First-principles data

When Ga₇N₂P₂As₃ (No. 160) (ε_biax = +1.5% in the (0001) plane) is calculated with HSE06, the calculated VBM–CBM gap is 0.00 eV.